{"compound": "K5AuCl4", "space_group": "C2/m, No. 12", "method": "PBEsol", "calculated band gap [eV]": 3.41}
{"compound": "Sr2NiAuN", "space_group": "P4/mmm", "method": "r2SCAN+SOC", "DOS within ~0.2 eV of E_F [states/eV per atom]": 0.490}
{"compound": "Hf5ZrC", "space_group": "Cm", "method": "r2SCAN", "crystal density [g cm⁻³]": 11.61, "avg. NN distance r_NN [Å]": 2.261, "cell parameter a [Å]": 5.636, "b lattice parameter [Å]": 9.693, "c-axis length [Å]": 5.212, "conventional unit-cell parameter β [°]": 90.18}
{"compound": "Rb2LiMoF6", "space_group": "Fm-3m, No. 225", "method": "MS0", "average volume per atom [Å³ per atom]": 14.6}
{"compound": "Ba3PtAu2As3", "space_group": "R32", "method": "r2SCAN+rVV10", "DOS within ~0.2 eV of E_F [states/eV per atom]": 0.189}
{"compound": "ordered Ge0.5Si4.5C", "space_group": "Pmm2, No. 25", "method": "LDA", "remark": "doubtful: it includes the strain energy of another functional's geometry", "enthalpy of formation [eV per atom]": 0.21}
{"compound": "wolframite-type NiMoO4", "space_group": "P2/c", "system": "+1.2% uniaxial strain along [100]", "method": "HSE06", "remark": "not the ground state", "average volume per atom [Å³ per atom]": 10.6}
{"compound": "MgSbSe2I", "space_group": "C2/m, No. 12", "method": "r2SCAN", "harmonic average of the effective mass of holes over crystal directions [m_0]": 0.705}
{"compound": "ordered TaZr0.5Ti0.5N2", "space_group": "P3m1, No. 156", "method": "WC", "remark": "doubtful: it includes the strain energy of another functional's geometry", "enthalpy of formation [eV per atom]": -1.55}
{"compound": "Ga4Al3N7", "space_group": "R3m, No. 160", "method": "r2SCAN", "enthalpy of formation [eV per atom]": -0.71}
{"compound": "ordered MgMnS1.5Se0.5", "space_group": "R3m, No. 160", "method": "SOGGA", "remark": "not the ground state", "maximum local spin moment [μB]": 4.282}
{"compound": "PtCl3I", "space_group": "C2/m, No. 12", "system": "+2.4% (001) biaxial strain, out-of-plane dimension fixed", "method": "PET-MAD-S 1.6+D3(BJ) (machine-learned potential)", "remark": "without LO-TO splitting", "top zone-centre optical mode [cm-1]": 325}